First-principles data

Crystal & Symmetry & System & Functional & Remark & Result \\
\hline
V_W in the near-interface region of amorphous HfO2 on a WSe2 monolayer & - & 3.2 Å into monolayer WSe2 from interface 2, site bonded to 6 Se & HISS & one site in one model; shallow levels aren't counted; the carrier is trapped on other atoms nearby; a broken-symmetry spin state & stable charge state with the Fermi level at the VBM of monolayer WSe2 0.00 e; equilibrium charge state (E_F at the 1L-WSe2 CBM) -4 e \\
amorphous In-Ga oxide (In:Ga = 2:1) & - & 12 non-hydroxyl O atoms (those within 4 Å of the defect) at interstitial H (charge -1; as a hydroxyl; nearest metals In at 2.4 Å, In at 2.5 Å, In at 2.5 Å, In at 2.9 Å and Ga at 3.2 Å) & r2SCAN & not checked against measurements; a learned potential made the glass; it may ionize in a larger cell; metals trap two of the electrons, and in HSE06 such forms are almost never as stable as charge +1; includes a lasting rearrangement of the glass; without the cell's charged background, about 0.2 eV higher per unit of positive charge & average initial-state O 1s BE shift vs. the same atoms in the defect-free cell 0.02 eV \\
(Al, Ti)-codoped Hf0.5Zr0.5O2 in the antipolar Pbca structure (6.25% and 3.12% cation substitution, respectively, with compensating vacancies at 1.56% of O sites) & - & 0 GPa, Zr15Hf14Al2TiO63 quasirandom supercell, single configuration & LDA & not checked against measurements & energy relative to the polar orthorhombic Pca2_1 phase -5.1 meV per formula unit \\
α-cristobalite SiO2(101) with 4.9 single silanols per nm² & - & band of the O-H stretch of weakly hydrogen-bonded OH bonded to Si (one mode per cell) at the reacting site after the step O-SiMe3* + SiH2Cl2 → O-SiH2Cl* + SiMe3Cl (earlier: SiMe3(NMe2) binds at O-H and loses NMe2 as HNMe2), 1.6 nm² cell & r2SCAN+rVV10 & not checked against measurements; the product may have lower forms & infrared intensity I_⊥ (per cell, field perpendicular to the surface plane) 83 km/mol \\
amorphous Ga-Zn oxide (Ga:Zn = 1:2) & - & Ga atom (bonded to 4 O; to 5 O without the defect; 2.38 Å from the defect) at an O vacancy (charge 0; the missing O was bonded to 2 Ga and 1 Zn; nearest metals Zn at 1.5 Å, Ga at 1.9 Å, Ga at 2.4 Å, Ga at 2.9 Å and Zn at 3.2 Å) & r2SCAN & not checked against measurements; a learned potential made the glass; includes a lasting rearrangement of the glass; with the core hole its sign may differ & initial-state Ga 1s core-level binding energy shift relative to the Ga average in the defect-free film 0.66 eV; Ga 1s binding energy shift without final-state effects, relative to the same atom in the absence of the defect 0.55 eV \\
reaction CH3C(O)OOH + SiH2(OH)2 → CH3COOH + SiH(OH)3 in aqueous solution & - & in pure water, 1 M undissociated molecules, continuum solvation only & PBE0-D3(BJ)/SMD//B3LYP-D4 & checked against only a few measurements & free energy of reaction ΔG_r (T = 25 °C) -443.6 kJ/mol \\
SiF3-Ge(SiH3)3 + H2O2 reaction in water (Si–Ge bond oxidation, cluster model of SiGe) & - & 3 extra explicit H2O, [etchant] = 1 M, multistep oxidation pathway & ωB97M-V/SMD//B3LYP-D4 & this method missed its lab check & relative electronic energy of the pre-reactive complex (separated reactants set to zero) -28.8 kJ/mol; electronic energy of the first transition structure (Si–O formation accompanied by H transfer) measured from the reactants at infinite separation -24.4 kJ/mol; electronic energy of INT (adduct) relative to infinitely separated reactants -35.9 kJ/mol; relative electronic energy of TS2 (Ge-O forming, Si-Ge breaking, O-O breaking, H transfer) vs. separated reactants -2.3 kJ/mol; electronic energy of the exit-channel complex relative to the separated-reactant asymptote -492.3 kJ/mol \\
a shorted capacitor of tetragonal (P4mm) PbTiO3 (001) on SrO-ended SrRuO3(001) and under Ag(001) & - & 17 cation planes thick, ending in TiO2, cubic perovskite SrRuO3 and fcc Ag strained to fit the film, abrupt single-domain model, polarized away from the top interface & PBEsol on r2SCAN+rVV10 geometries & the same calculation in HSE06 missed its lab check; the top electrode is strained by up to 5.0%; sensitive to the k-mesh; carriers spilled into the film in r2SCAN+rVV10, so barriers and fields reflect a pinned band edge, not the interface & n-type Schottky barrier with polarisation pointing away from the interface 0.75 eV; electron injection barrier at the electrode to which the polarization points -0.37 eV; hole barrier height for polarization directed away from the interface 0.88 eV; hole Schottky barrier height with polarization pointing toward the interface 2.00 eV \\
Pd_3/ML-MoSe2 (ML = monolayer) & - & best structure from the search, no reaction with the substrate & rev-vdW-DF2 & the same calculation in r2SCAN+rVV10 missed its lab check & energy gain per atom on clustering of isolated adatoms (positive if clustering is favourable) 0.18 eV; E_detach (one atom to an isolated adatom) 0.43 eV; formation energy per metal atom (reference: bulk metal) 1.68 eV; binding energy per atom relative to free atoms (positive = bound) 2.34 eV \\
zirconium(IV) carbide (ZrC) & Fm-3m & Hf diffusion via vacancies, Zr sublattice, paired with V_Zr, rich limits at the elemental references or the onset of spontaneous vacancy formation, other compounds not considered & RPBE on r2SCAN geometries & the same calculation in r2SCAN missed its lab check; a lower resting form isn't counted; a lower path may be missing; diffusion in real samples may be far faster & activation energy of diffusion with equilibrium vacancies, Zr-rich 11.29 eV; activation energy of diffusion with equilibrium vacancies, C-rich 10.41 eV \\
NH3 adsorbed on the MeCp-precovered Ir(211) surface (1.6 MeCp/nm²) & - & surface cell area 1.82 nm² & r2SCAN+rVV10//rev-vdW-DF2 & the same calculation in rev-vdW-DF2 missed its lab check on clean surfaces; the clean surface's cell may differ in width & coverage-induced change in adsorption energy from the clean surface (positive if weaker) 0.29 eV \\
amorphous In-Ga-Zn oxide (In:Ga:Zn = 4:1:1) & - & In atom (with a share of the trapped electrons; neighbours O at 2.13, 2.15 and 2.23 Å; nearest metal In at 2.89 Å; 2.62 Å from the defect) at interstitial H (charge -1; as a hydroxyl; nearest metals In at 2.6 Å, In at 2.7 Å, In at 2.7 Å, In at 2.7 Å and In at 2.7 Å) & r2SCAN & a learned potential made the glass; the structure isn't a minimum in HSE06; it may ionize in a larger cell; metals trap two of the electrons, and in HSE06 such forms are almost never as stable as charge +1 & increase in s-electron count within the atomic sphere relative to the same atom without the defect 0.18 \\
gallium zinc oxide (amorphous, 5 Ga per 1 Zn) & - & Ga atom (bonded to 4 O; 2.99 Å from the defect) at an O vacancy (charge 0; the missing O was bonded to 3 Ga; nearest metals Ga at 1.5 Å, Ga at 1.7 Å, Ga at 2.9 Å, Ga at 3.0 Å and Zn at 3.5 Å) & HSE06 on r2SCAN geometries & such values missed their lab check; a learned potential made the glass; the sign means little, as η is near 1 & C_Q (e²qQ/h) of ⁷¹Ga 16.1 MHz \\
HfO2/SiO2/Si(001) & - & O vacancy (charge +2; 1.1 Å into the amorphous HfO2 from the SiO2/HfO2 interface nearest the channel's upper face; nearest its centre are O at 2.0 Å, O at 2.2 Å and Hf at 2.3 Å) in a stack & PBEsol on HSE06 geometries & atoms' shifts narrowly missed their lab check; one small model of the interface; includes a wider rearrangement of the stack & initial-state O 1s binding energy shift due to the defect, for a single atom 3.4 Å from the defect centre 0.20 eV; initial-state O 1s binding energy shift due to the defect, for a single atom 3.5 Å from the defect centre 0.21 eV; initial-state Si 2p binding energy shift due to the defect, for a single atom 3.6 Å from the defect centre 0.16 eV; initial-state O 1s binding energy shift due to the defect, for a single atom 3.6 Å from the defect centre 0.15 eV \\
gaseous InCl3(NHMe2) & - & name: trichloro(dimethylamine)indium & G0W0@ωB97X-D3(BJ)//ωB97X-D3(BJ) & not checked against measurements & binding energy of occupied level 14 counted down from the HOMO, degenerate levels counted once 24.2 eV; binding energy of occupied level 15 counted down from the HOMO, degenerate levels counted once 24.4 eV; binding energy of occupied level 16 counted down from the HOMO, degenerate levels counted once 25.3 eV; binding energy of occupied level 17 counted down from the HOMO, degenerate levels counted once 25.5 eV; binding energy of occupied level 18 counted down from the HOMO, degenerate levels counted once 25.7 eV; binding energy of occupied level 19 counted down from the HOMO, degenerate levels counted once 30.3 eV \\
3C-carborundum & F-43m & Si interstitial, total magnetic moment 1 μB for q = +1 and 0 μB for q = 0 & HISS & one charge is never the lowest (negative U); such values missed their lab check & Franck–Condon energy E_FC in final charge state +1, from the ground-state geometry of initial charge state 0 0.37 eV; Huang-Rhys parameter for charge state +1, from the relaxed geometry of charge state 0 4.9; ħω_eff, charge state q = +1, along the +1/0 configuration coordinate 67 meV; Franck–Condon energy E_FC in final charge state 0, from the ground-state geometry of initial charge state +1 0.33 eV; Huang-Rhys parameter for charge state 0, from the relaxed geometry of charge state +1 4.5; ħω_eff, charge state q = 0, along the +1/0 configuration coordinate 65 meV \\
gaseous SbH2(NHMe) & - & name: dihydrido(methylamido)antimony & G0W0@ωB97X-D3(BJ)//ωB97X-D3(BJ) & - & binding energy of occupied level 1 counted down from the HOMO, degenerate levels counted once 9.1 eV \\
interstitial H in amorphous In-Mg-Zn oxide (In:Mg:Zn = 3:1:2) & - & charge -1, as a hydroxyl whose O is bonded to In at 2.14 Å, Mg at 2.20 Å, In at 2.27 Å, In at 2.44 Å, with the next O 1.65 Å from H & r2SCAN & a learned potential made the glass; this method's wavenumbers just missed their lab check & O-H stretching vibration wavenumber without anharmonic correction 2981 cm⁻¹; r(O–H) 1.004 Å; Bader atomic charge of H 0.62 e \\
the reaction Si2Cl6* → SiCl2SiCl3* + Cl* on Si-terminated CoSi2(111) precovered with 5.4 Co per nm² & - & 1.12 nm² cell & RPBE//rev-vdW-DF2 & the saddle is mainly another motion than the bond's breaking; it binds differently on the clean surface & change in transition-state energy from the clean surface, with both energies relative to the gas -1.13 eV \\
amorphous InGaZnO4 surface model (OH coverage = 6.9 nm⁻²) & - & band of the torsion of OH bonded to Ga (one mode per cell) at the reacting site after the step O-HfCl3* + H2O → O-HfCl2(OH)* + HCl (earlier: HfCl4 binds at O-H and loses Cl as HCl), cell area 1.2 nm² & PBEsol & not checked against measurements; one small patch, and a learned potential made the glass; other bonds also changed, which the equation doesn't show; the product may have lower forms; rough, from few k-points & IR intensity per cell summed over both in-plane directions 23 km/mol \\
a-TiSi2O6 & - & reaction Si-O + NH3 → Si-NH2 + H-O of one molecule with one Si-O bond, at one 1.66 Å bond between the attacked Si (bonded to 4 O) and the leaving O (bonded to 1 Si and 1 Ti, bond angle 142°), selected for its low transition state & r2SCAN+rVV10 & this method missed its lab check on reaction energies; a learned potential made the glass; other bonds change too; the search is unsure in glasses with a metal; counted from a lower form of the glass & ΔE_r with respect to the isolated gas molecule and the empty glass host (exothermic if < 0) -0.28 eV \\
Al3Pt2 & P-3m1 & suspended (01-12)-oriented film, 0.63 nm in thickness,, 9-atomic-layer film with current flowing along [2-1-10] at 300 K & r2SCAN & not checked against measurements & ballistic conductance normalised to width 4.45 G₀/nm; specific ballistic conductance G_b/A 0.544 ×10¹⁵ S/m²; ballistic conductance per unit area normalised by its bulk value 1.12; σ/σ_bulk (same constant τ) 0.805 \\
Ga vacancy near the interface of SiO2 on polar GaN & - & GaN side of interface 2, the N-face (000-1) of GaN facing SiO2, 1.2 Å in, 4 N neighbours & HSE06 & one site in one model; the defect moves or rebonds away from this site; not converged with the cell's size; an unsure charge correction; this method missed its lab check & disproportionation energy U_eff for 2 D^q → D^(q+1) + D^(q−1), q = -2 0.21 eV \\
bare monoclinic-phase HfO2 (001) substrate & - & C atom (bonded to 3 H and Si; one of 5 alike) of intact adsorbed SiMe3(NHSiMe3), θ = 0.95 nm⁻² & HSE06 ΔSCF on r2SCAN+rVV10 geometries & its lab check passed, but had no case like this; the surface is metastable, as it has a lower form; at best metastable, as a reacted form is lower; a bond of the surface opens & E_B(C 1s) (adsorbate-free surface E_vac = 0, calibrated to one experimental line) 289.61 eV \\
In2O3 (Ia-3) with Si on 1.56% of the In sites (4.8×10²⁰ cm⁻³) & - & periodic array of neutral dopants, site beside 6 O, at the undoped r2SCAN lattice, site symmetry -3, no spin-orbit coupling & TASK on r2SCAN geometries & the same calculation in HSE06 missed its lab check; another form is close in energy, and other methods may prefer it & height of the Fermi level above the valence band top 3.360 eV; increase in the optical gap ΔE_g,opt 0.704 eV; electron optical effective mass 0.346 m_0; unscreened Drude plasma energy 1.38 eV \\
the reaction Al(EtCp)Cl2* → AlCl2* + (EtCp)* on Al/Ru-terminated RuAl(110) & - & - & harmonic transition-state theory on RPBE//rev-vdW-DF2 & - & log10 of the reverse rate constant in s⁻¹ at 300 °C, per site at unit coverages 7.8; log10 of the reactive sticking probability at 300 °C 0.0 \\
HfSiO4 & I41/amd & P on Si's site next to P on Si's site, charge +1, spin 1/2, about C1 symmetry, nucleus: P with 4 O at 1.60 to 1.68 Å, part of the defect and with the most spin & PBEsol on HSE06 geometries & this charge is never the stable one & integrated spin magnetization in the atom's Voronoi volume 0.441 electrons \\
BN & F-43m & Co on B's site, charge 0, spin 1, about Cs symmetry, nucleus: N with 3 B at 1.51 to 1.55 Å and 1 Co at 1.77 Å, 1.77 Å from the atom with the most spin & HSE06 & the sign means little, as η is near 1 & e²Qq/h (¹⁴N) -0.64 MHz; asymmetry parameter η 0.98 \\
single Pd atom inserted into an amorphous SiN:H network with 20 at.% H & - & cell average, taking the minimum-energy configuration from each cell & DD-PBE0 on r2SCAN geometries & not checked against measurements; the glass is a bond-switching model; the guest binds to a flaw of the glass in some cells & (2+/+) double donor level above the valence band 1.70 eV; (+/0) donor level above the valence band 2.49 eV; acceptor ionization energy (0/−) 4.14 eV \\
non-crystalline SiOₓ of composition x = 1.5 (Si44O66 cell) & - & one Ar atom, at one cell's bottleneck, in a ring of 7 Si and 5 O atoms, centred 2.28 Å from the nearest atom of the undisturbed glass, closest contact Ar to O 2.66 Å & r2SCAN on r2SCAN+rVV10 geometries & not checked against measurements; the glass is a bond-switching model; the top is approximate, as no saddle converged & permeation barrier (highest point on the lowest-barrier path through the glass, relative to the free gas) 1.51 eV; diffusion activation energy E_D (maximum along the most favourable pathway through the glass, measured from the most stable site) 1.55 eV \\
initially bare W(110), after adsorbing 7.1 I per nm² & - & 0.85 nm² cell & r2SCAN+rVV10 & from a provisional projection & initial-state average ICOHP of the back bonds to W left unbroken, for surface W that gains 1 added I neighbors -2.60 eV; final-state average ICOHP of the unbroken back bonds to W of surface W atoms having 1 added I neighbours -2.50 eV \\
amorphous HfO2/amorphous Al2O3 heterostructure & - & O vacancy (charge +2; 5.1 Å into the amorphous HfO2 from the interface; nearest its centre are Hf at 2.4 Å, O at 2.4 Å and O at 2.5 Å) in a stack & PBEsol on HSE06 geometries & atoms' shifts narrowly missed their lab check; one small model of the interface; includes a wider rearrangement of the stack & initial-state O 1s binding energy shift due to the defect, for a single atom 3.4 Å from the defect centre 0.31 eV; defect-induced O 1s core-level binding energy shift (initial-state approximation, mean of 2 atoms at 3.8 Å from the defect centre) 0.21 eV; initial-state Hf 4f binding energy shift due to the defect, for a single atom 3.9 Å from the defect centre 0.41 eV \\